Calculated properties

## SiCl₄ adsorbate on the clean (110) face of rutile-structured TiO₂, associative (non-dissociative) adsorption at 0.87 nm⁻²
rev-vdW-DF2//r²SCAN+rVV10 results
remark: not checked against measurements; depends on the slab's thickness; at best metastable, as a reacted form is lower in r2SCAN+rVV10
energy of adsorption, negative when adsorption is favorable: -0.58 eV

## CH2CCCCH2 adsorbed on Sc/Si-terminated ScSi(010) (axes c < a < b)
RPBE//rev-vdW-DF2 results
remark: the same calculation in rev-vdW-DF2 missed its lab check
E_ad (negative = bound): -2.21 eV
E_f (vs. CH₄(g), H₂(g)): 7.20 eV

## adsorbed MoCl₄ on Mo(110) with preadsorbed O at 6.2 atoms/nm², lateral cell area: 1.12 nm²
RPBE//rev-vdW-DF2 results
remark: the same calculation in rev-vdW-DF2 missed its lab check on clean surfaces; the layer rearranges into a higher form than its reference, and a lower one may exist; it may split as it lands
E_ad (negative = bound): -2.40 eV

## HCl* on Si-terminated tetragonal MoSi₂(112) precovered with 7.3 Si*/nm², lateral cell area: 1.24 nm²
optB88-vdW//rev-vdW-DF2 results
remark: the same calculation in rev-vdW-DF2 missed its lab check on clean surfaces; the search may have missed a lower arrangement of the layer
E_ad (negative = bound): -0.41 eV
ΔE_ads relative to the clean surface (positive = weaker adsorption): -0.10 eV

## Ti(NEtMe)4 adsorbed on α-cristobalite SiO2(101) with 4.9 single silanols per nm², associative (non-dissociative) adsorption at 0.61 nm⁻²
r²SCAN+rVV10 results
remark: this method missed its lab check; at best metastable, as a reacted form is lower in r2SCAN+rVV10
energy of adsorption, negative when adsorption is favorable: -1.26 eV

## O₂ on aminated monoclinic-phase HfO₂(001), 3.8 μ₂-NH₂ and 3.8 μ₂-OH per nm², associative (non-dissociative) adsorption at 0.95 nm⁻²
ωB97M-V//r²SCAN+rVV10 results
remark: not checked against measurements; the surface is metastable, as it has a lower form
energy of adsorption, negative when adsorption is favorable: -0.19 eV

## CH₃CCH adsorbed on θ-CuAl₂(001) with Al termination
rev-vdW-DF2 results
remark: this method missed its lab check
E_ad (negative = bound): -2.21 eV
E_f (vs. CH₄(g), H₂(g)): 2.62 eV

## adsorbed F atom on amorphous Al₂O₃ (7.2 OH/nm²), at an adsorbate coverage of 0.90 per square nanometre
rev-vdW-DF2//r²SCAN+rVV10 results
remark: not checked against measurements; one small patch, and a learned potential made the glass; the surface is metastable, as it has a lower form; a bond of the surface opens
energy of adsorption, negative when adsorption is favorable: -2.76 eV
adsorption energy relative to ½ F₂: -1.58 eV

## HfCp(NMe2)3 adsorbed on bare Co(0001), associative (non-dissociative) adsorption at 0.68 nm⁻²
vdW-DF2 results
remark: the same calculation in r2SCAN+rVV10 missed its lab check
energy of adsorption, negative when adsorption is favorable: -0.70 eV

## HfCp(NMe2)3 adsorbed on β-Si3N4(0001) with 6.0 NH2 and 6.0 NH per nm², associative (non-dissociative) adsorption at 0.67 nm⁻²
r²SCAN+rVV10 results
remark: not checked against measurements
energy of adsorption, negative when adsorption is favorable: -0.80 eV

## Al(CH3CH(CH2)CH3)2(CH3CH(CH3)O) adsorbed on Al-terminated γ-TiAl(110)
r²SCAN+rVV10//rev-vdW-DF2 results
remark: the same calculation in rev-vdW-DF2 missed its lab check; some starts fell apart, so it may be short-lived; the slab's lower magnetic state isn't used
E_ad (negative = bound): -2.27 eV
formation energy relative to Al(s), CH₄(g), H₂O(g) and H₂(g): 5.10 eV

## O₂ adsorbate on the Ni/Si-terminated NiSi(111) facet
optB88-vdW//rev-vdW-DF2 results
remark: the same calculation in rev-vdW-DF2 missed its lab check
E_ad (negative = bound): -3.25 eV
E_f (vs. H₂O(g), H₂(g)): 1.52 eV

## SiCl₄ adsorbate on a bare silicon (100) substrate, p(2×2) buckled-dimer surface, associative (non-dissociative) adsorption at 0.85 nm⁻²
RPBE-D3//r²SCAN+rVV10 results
remark: the same calculation in r2SCAN+rVV10 missed its lab check; at best metastable, as a reacted form is lower in r2SCAN+rVV10
energy of adsorption, negative when adsorption is favorable: -0.39 eV

## SiMe3Cl adsorbed on a free monolayer of MoS2, associative (non-dissociative) adsorption at 0.72 nm⁻²
RPA+rSE@PBEsol//r²SCAN+rVV10 results
remark: not checked against measurements
energy of adsorption, negative when adsorption is favorable: -0.36 eV

## SiBrCl3 adsorbed on Si-terminated C54-TiSi2(111)
r²SCAN+rVV10//rev-vdW-DF2 results
remark: the same calculation in rev-vdW-DF2 missed its lab check
E_ad (negative = bound): -0.42 eV
E_f (vs. HCl(g), SiH₄(g), HBr(g), H₂(g)): -3.69 eV

## Mo(CO)₆ on clean amorphous InGaZnO₄, associative (non-dissociative) adsorption at 0.86 nm⁻²
rev-vdW-DF2//r²SCAN+rVV10 results
remark: not checked against measurements; one small patch, and a learned potential made the glass
energy of adsorption, negative when adsorption is favorable: -0.75 eV

## SiCl2 adsorbed on Rh(211)
r²SCAN+rVV10//rev-vdW-DF2 results
remark: the same calculation in rev-vdW-DF2 missed its lab check; some starts fell apart, so it may be short-lived; the slab's lower magnetic state isn't used
E_ad (negative = bound): -4.50 eV
formation energy taking HCl(g), SiH₄(g) and H₂(g) as reference states: -4.42 eV

## MeSH adsorbed on bare RuAl(110), associative (non-dissociative) adsorption at 1.00 nm⁻²
r²SCAN+rVV10 results
remark: this method missed its lab check; at best metastable, as a reacted form is lower in r2SCAN+rVV10
energy of adsorption, negative when adsorption is favorable: -1.74 eV

## AlCl3 adsorbed on GaN(0001), with H on three in four of the top Ga atoms, coverage 0.95 per nm², intact
r²SCAN+rVV10 results
remark: not checked against measurements; partly dissociated, with a bond stretched by over 18%; the slab has an unscreened polarization field; counts from the monomer, though the vapour can be largely dimers; a bond of the surface opens
energy of adsorption, negative when adsorption is favorable: -2.35 eV

## Hf(OEt)4 adsorbed on Si0.5Ge0.5(100)-(2×1), with one H on each dimer atom, associative (non-dissociative) adsorption at 0.41 nm⁻²
rev-vdW-DF2//r²SCAN+rVV10 results
remark: not checked against measurements; one random arrangement of the alloy; counts from the monomer, though the vapour can be largely dimers; at best metastable, as a reacted form is lower in r2SCAN+rVV10
energy of adsorption, negative when adsorption is favorable: -0.62 eV

## Ir(111) with adsorbed CH₂F₂ and no other surface species or termination layer, associative (non-dissociative) adsorption at 0.98 nm⁻²
r²SCAN+rVV10 results
remark: this method missed its lab check
energy of adsorption, negative when adsorption is favorable: -0.33 eV

## tricarbonyl(2,3-dimethylbutadiene)ruthenium adsorbed on bare RuO2(110), associative (non-dissociative) adsorption at 0.85 nm⁻²
r²SCAN+rVV10 results
remark: this method missed its lab check; the slab's magnetism is unchecked; the slab's magnetism is probably much exaggerated
energy of adsorption, negative when adsorption is favorable: -2.54 eV

## H2Se adsorbed on bare Cu(111), coverage 1.14 per nm², intact
RPBE results
remark: the same calculation in r2SCAN+rVV10 missed its lab check
energy of adsorption, negative when adsorption is favorable: -0.08 eV

## CH3CH2CH2CH3 adsorbed on N/Ti-terminated TiN(100)
optB88-vdW//rev-vdW-DF2 results
remark: the same calculation in rev-vdW-DF2 missed its lab check
E_ad (negative = bound): -0.55 eV
E_f (vs. CH₄(g), H₂(g)): 1.40 eV